{"formula": "lead mercury tin selenide Pb₂HgSn₃Se₆", "sg": "#12", "case": "-2% [010] uniaxial strain", "xc": "DFT (r2SCAN)", "longest Sn bond length in the first coordination shell [angstrom]": 3.482, "average Poisson strain [%]": 0.592}
{"formula": "cesium lithium sulfide CsLiS", "sg": "#166", "xc": "DFT-PBEsol", "remark": "without LO-TO splitting", "maximum zone-center phonon frequency (no LO-TO splitting) [cm^-1]": 423}
{"formula": "titanium tin sulfide TiSnS₄", "sg": "#156", "xc": "r2SCAN+rVV10", "remark": "doubtful", "direction-averaged hole mass mh (harmonic mean) [m₀]": 0.277}
{"formula": "Au₃NbS₃Te", "sg": "#160", "xc": "hybrid DFT (HSE06)", "enthalpy of formation [eV/atom]": -0.42}